First-principles data

Q: What does HSE06 hybrid DFT give for the B(Ga)–Va(N) pair in wurtzite gallium mononitride in P6₃mc (net magnetization 0 μB (q = +3), 1 μB (q = +2)) (remark: one charge is never the lowest (negative U))?
A: The mass-weighted displacement ΔQ between charge states +3 and +2 is 4.20 amu^½ Å and the ΔR_max between charge states +3 and +2 is 0.28 Å.